DFT results

| Crystal | Space group | System | Theory | Remark | Result | experimental value |
|---|---|---|---|---|---|---|
| In$_3$GaS$_4$Te$_2$ | Cm | neutral $\mathrm{Te_{S}}$ center (site 2 of 4), 30-atom simulation cell | DFT-r2SCAN | - | average displacement of first-nearest-neighbor atoms away from the defect site 0.087 Å; displacement d$_{max}$ of the most displaced host atom 0.097 Å | - |
| titanium tin selenide TiSnSe$_4$ | C2/m | 2D sheet, layer count 1 | TM | - | computed bandgap 0.00 eV | - |
| ZnSe | Pmmn | - | DFT-HSE06 | - | computed bandgap 2.31 eV | ZnSe (F-43m): band gap 2.67 eV (300 K, direct) |
| TiMo$_3$Se$_4$Te$_4$ | P3m1 | $\mathrm{S_{Se}}$ center (site 2 of 4), sublattice concentration 1/12 | r²SCAN+rVV10 | - | unit-cell parameter a 3.463 Å; unit-cell parameter c 26.94 Å; average nearest-neighbor distance at the 3-coordinate dopant site 2.427 Å; volume change per atom -0.490 % | - |
| CaMn$_2$NP | - | thin (100)-oriented layer, around 7 Å in thickness, indices relative to the ordered structure's axes | DFT-r2SCAN | - | magnetization M 0.84 μB per atom | - |
| NbNi$_2$Al$_3$ intermetallic | P4/mmm | (110) slab, slab thickness = 4.0 Å | TM | doubtful: it includes the strain energy of another functional's geometry | surface energy γ 2.16 J m-2 | - |
| Au$_6$Ag$_{15}$Zn$_{11}$Ni intermetallic | Cm | - | DFT-r2SCAN | - | unit-cell parameter a 9.166 Å; b 12.13 Å; unit-cell parameter c 9.704 Å | - |
| Cu3AsSe4 | P-43m | P substituting for Se, 1 in 16 | optPBE-vdW | doubtful: it includes the strain energy of another functional's geometry | substitution energy 0.57 eV | - |
| nickel boride Ni$_7$B$_3$ | P6$_3$mc | neutral $\mathrm{V_{Ni}}$ center (site 1 of 3), 40-atom simulation cell | DFT-r2SCAN | - | average displacement of first-nearest-neighbor atoms away from the defect site -0.109 Å; displacement d$_{max}$ of the most displaced host atom 0.109 Å | - |
| CsCu$_2$Cl$_2$I (100) | P2$_1$/m | slab thickness = 7.1 Å | HSE12s | doubtful: it includes the strain energy of another functional's geometry | surface energy γ 0.11 J m-2 | - |
| In$_3$AlN$_3$As | Pm | $\mathrm{Sn_{In}}$ center (site 2 of 3), +2.4% biaxial strain in the (100) plane (indexed on the ordered cell), 8.33% Sn doping | DFT-PBEsol | - | unit-cell parameter a 5.800 Å; b 3.747 Å; unit-cell parameter c 6.414 Å; average nearest-neighbor distance at the 3-coordinate dopant site 2.146 Å; volume change per atom 0.456 % | - |
| calcium vanadium boride CaVB$_4$ | P6/mmm | - | mBEEF | - | average DOS within approximately ±0.4 eV of the Fermi level 0.339 states/eV per atom | - |
| Sc2PdSi2 | - | (100) film, about 13 Å thick (on the ordered crystal's own axes), with Mg for the outermost Sc | DFT-PBEsol | - | average nearest-neighbor distance 2.559 Å; vertical height h between the lowest and highest atoms 11.46 Å; first-neighbor distance from a substitutional site to the film's host atoms 2.793 Å | - |
| Zr3AlS | Cmcm | neutral S-on-Al antisite, 30-atom cell, from the pure elements | DFT-r2SCAN | - | formation enthalpy -1.66 eV | - |
| Co$_2$Ni$_2$GeSi$_3$ (110) | Fmm2 | slab thickness = 4.4 Å | DFT-PBEsol | - | average nearest-neighbor distance 2.303 Å; separation of the film's two opposite outermost atomic planes 2.773 Å; min. internuclear distance 2.237 Å | - |
| CaBiO2I | I4mm | (100) surface, 9.9 Å film | DFT-HSE06 | - | average nearest-neighbor distance 2.410 Å; separation of the film's two opposite outermost atomic planes 8.031 Å; min. internuclear distance 2.066 Å | - |